Calculated properties

At the rVV10 level, a (110)-oriented CsCl-type ScIr surface (film thickness 6.8 Å) (remark: doubtful: it includes the strain energy of another functional's geometry) shows an E<sub>surf</sub> of 1.96 J m-2.

At the hybrid DFT (HSE06) level, the (100) surface of IrCu in C2/m (10.7 Å film) (remark: doubtful: it includes the strain energy of another functional's geometry) shows an E<sub>surf</sub> of 1.85 J m-2.

According to r2SCAN+D3(BJ), a (110)-oriented monoclinic B1 K3 P2 surface in C2/c (film thickness 12.3 Å) (remark: doubtful: it includes the strain energy of another functional's geometry) has an E<sub>surf</sub> of 0.35 J m-2.

According to DFT (r2SCAN), a (10-11)-oriented trigonal Ag1 Pt2 surface in P-3m1 (film thickness 13.6 Å) has an E<sub>surf</sub> of 1.67 J m-2.

According to PET-OMat-S (machine-learned potential), a (100)-oriented tetragonal Ag4 Zn5 surface in I4/mmm (film thickness 12.4 Å) has an E<sub>surf</sub> of 0.83 J m-2.

At the DFT-LDA level, a (110)-oriented monoclinic C1 Hf5 N4 surface in C2/m (film thickness 9.1 Å) (remark: doubtful: it includes the strain energy of another functional's geometry) shows an E<sub>surf</sub> of 3.36 J m-2.

According to DFT (PBEsol), a (11-20)-oriented anti-CdCl2-type Cs<sub>2</sub>O surface in R-3m (film thickness 12.4 Å) has an E<sub>surf</sub> of 0.20 J m-2.

At the HISS level, a (100)-oriented monoclinic S5 Te1 Zn6 surface in C2 (film thickness 5.8 Å) (remark: doubtful: it includes the strain energy of another functional's geometry) shows an E<sub>surf</sub> of 0.53 J m-2.